FeO (C2/c), bands: r2scan
functional: r²SCAN
W (frontier d-orbital bandwidth): 5.28 eV
dominant hopping parameter t for the frontier d bands: 0.307 eV
energy spread of the frontier d-orbital levels: 2.51 eV

Mg2RuO4 (P4122), bands: r2scan
functional: r²SCAN
W (frontier d-orbital bandwidth): 1.52 eV
dominant hopping parameter t for the frontier d bands: 0.376 eV
energy spread of the frontier d-orbital levels: 0.23 eV